Calculated properties

Si2C (P42/ncm), temperature: 300 by DFT-r2SCAN -> lattice thermal conductivity along c at 300 K by the Boltzmann equation in r2SCAN 142.66 W/(m K)
ScNb4Te4 (I4/m), (110) surface by r2SCAN+rVV10 -> surface energy 0.87 J/m²
VPd3 (P63/mmc) by DFT-r2SCAN -> density 10.58 g/cm³, energy above competing phases -14 meV/atom, cohesive energy 4.53 eV/atom, states at Fermi level 0.72 per eV per atom
CuSbTeSe (P63mc) by r2SCAN with independent particles and HSE06's gap, where absorption reaches 1 per μm (remark: by direct transitions alone, 0.15 eV above the indirect gap) -> photon energy at which absorption reaches 1 per μm 1.25 eV
NbV3O6 (R3), double counting: following, bands: r2scan, kelvin: 600, wavelength: 633 by r2SCAN+DMFT at 600 K with no U on the anions -> reflectance at 633 nm by DMFT 23 %, absorption coefficient at 633 nm by DMFT 15.2 per μm, photon energy at which an insulator's absorption reaches 5 per μm by DMFT 1.1 eV, solar absorptance of a 200 nm film by DMFT 81 %
LaSbSiO6 (P-31c) by DFT-r2SCAN -> volume 12.6 Å³ per atom
Na3Li3Lu4O9 (Cm) by DFT-HSE06 -> magnetic moment 0.00 μB per atom
LaHfTaO6 (Pna21) by r2SCANh -> magnetic moment 0.00 μB per atom
Ga4TeSe3 (P3m1) by r2SCAN+D4 -> bulk modulus 29 GPa
Mn2FeO3 (C2/m) by self-consistent phonons (a learned potential corrected by r2SCAN+U, on DFT's structure as the potential relaxed it when warm) -> vibrational free energy at 300 K by SCPH in a potential corrected to r2SCAN+U 19.2 meV per atom, volume at 300 K by SCPH in a potential corrected to r2SCAN+U 10.88 Å³ per atom, anharmonicity σ at 300 K by SCPH in a potential corrected to r2SCAN+U 0.29
Cu2MgO4 (I41/amd) by perturbation theory (r2SCAN+U) -> electronic permittivity, as AMSET was given it 5.7
perovskite CaNbO3 by r2SCAN+rVV10 -> spin polarisation of the current, negative for the minority spin 0.00 %, root-mean-square Fermi velocity 4.88 10⁵ m/s, lowest plasma frequency of any direction 3.88 eV, resistivity times mean free path 14.9 10⁻¹⁶ Ω m², resistivity times mean free path, along the best axis 13.5 10⁻¹⁶ Ω m², resistivity times mean free path, along the worst axis 15.8 10⁻¹⁶ Ω m²
CsGaTe2 (I4/mcm) by r2SCAN+rVV10 -> shear modulus 12 GPa, Young's modulus 31 GPa
pyrite-type RuO2 by r2SCAN+DMFT at 600 K -> resistivity's change with a tenth of the assumed scattering rate 70 %
Tb2Fe17C (C2/m) by DFT-r2SCAN -> volume 13.3 Å³ per atom
coesite (SiO2) by DFT-r2SCAN -> formation energy -3.01 eV per atom; vs expt.: formation enthalpy = -216.4 kcal/mol (coesite)
SrMgI4 (Pnma), temperature: 300 by Boltzmann equation in PET-MAD, on a structure that the potential relaxed and DFT didn't -> share of the lattice thermal conductivity that is tunnelling between modes at 300 K by the Boltzmann equation in a learned potential 40.39 %, share of the heat-carrying phonons' scattering that is by four-phonon collisions at 300 K by the Boltzmann equation in a learned potential 23.8 %, free path beyond which half of the heat is carried at 300 K by the Boltzmann equation in a learned potential 1.6 nm, lattice thermal conductivity along a at 300 K by the Boltzmann equation in a learned potential 0.22 W/(m K), lattice thermal conductivity along b at 300 K by the Boltzmann equation in a learned potential 0.29 W/(m K), lattice thermal conductivity along c at 300 K by the Boltzmann equation in a learned potential 0.22 W/(m K)
Cu3Hg2Ga3Sn4Se16 (P-4) by DFT-r2SCAN -> formation energy -0.44 eV per atom
Nb5Ga2Si (I4/mcm) by DFT-PBEsol -> shear modulus 112 GPa, Young's modulus 280 GPa
CaPrSiBr (R3m) by r2SCAN+rVV10 -> bulk modulus 37 GPa
Cs2AuH2I (P4/mmm), (103) surface by r2SCAN+rVV10 -> surface energy 0.27 J/m²
In4As3Te (I-42m) by the Boltzmann equation for a metal (on r2SCAN's electron-phonon coupling, with PBEsol's spin-orbit correction) -> mean free path of electrons at 300 K in r2SCAN, with any correction for spin-orbit coupling 7.4 nm, phonon-limited resistivity at 300 K in r2SCAN, with any correction for spin-orbit coupling 41.94 μΩ cm, resistivity at 300 K of a square wire 8 nm wide in r2SCAN, with any correction for spin-orbit coupling 72.2 μΩ cm, Drude lifetime of the electrons at 300 K 9.5 fs, ratio of the highest to the lowest resistivity by direction in r2SCAN, with any correction for spin-orbit coupling 1.27, phonon-limited resistivity at 300 K along the best direction in r2SCAN, with any correction for spin-orbit coupling 38.99 μΩ cm
ilmenite-type ZnGeO3 (R-3) by DFT-r2SCAN -> density 6.27 g/cm³, energy above competing phases 16 meV/atom, cohesive energy 4.53 eV/atom
Mg4As2Te (Fd-3m) by HSEsol -> calculated least direct gap 1.79 eV, calculated band gap with spin-orbit coupling 1.68 eV, density 3.44 g/cm³, energy above competing phases 23 meV/atom
Pr2MgNiO6 (R-3), element: Ni by r2SCAN, harmonic -> lowest optical phonon at Γ (negative if imaginary) by r2SCAN 77 cm⁻¹, highest phonon at Γ without the LO shift by r2SCAN 707 cm⁻¹, lowest phonon among the waves that double the cell (negative if imaginary) by r2SCAN 73 cm⁻¹, most imaginary phonon (negative, or 0 if there is none) by r2SCAN 0 cm⁻¹, top of the phonon spectrum by r2SCAN 719 cm⁻¹, mean phonon frequency by r2SCAN 357 cm⁻¹
Y2WN4 (Pnma) by DFT-r2SCAN -> formation energy -1.50 eV per atom
HfI2 (P63/mmc), (10-15) surface by r2SCAN+rVV10 -> surface energy 0.25 J/m²
LaYTi2O5S2 (P4/nmm) by DFT-r2SCAN -> shear modulus 62 GPa, Young's modulus 160 GPa
Os2Ga5Al (Cmm2), (100) surface by DFT-r2SCAN -> surface energy 1.60 J/m²
Ba4SrO5 (I4/mmm) by DFT-HSE06 -> volume 20.4 Å³ per atom
MnTa2NbS6 (P-1) by DFT-r2SCAN (remark: the magnetic order is undecided) -> magnetic moment 0.00 μB per atom
Li2BeSiS4 (P-42c), temperature: 300 by Boltzmann equation in r2SCAN -> mean lattice thermal conductivity at 300 K by the Boltzmann equation in r2SCAN 15.49 W/(m K), lattice thermal conductivity in its worst direction at 300 K by the Boltzmann equation in r2SCAN 15.39 W/(m K), ratio of the best direction's lattice thermal conductivity to the worst's at 300 K by the Boltzmann equation in r2SCAN 1.02, mean width of the phonons, as a share of their frequency, at 300 K by the Boltzmann equation in r2SCAN 0.87 %, share of the lattice thermal conductivity that is tunnelling between modes at 300 K by the Boltzmann equation in r2SCAN 1.54 %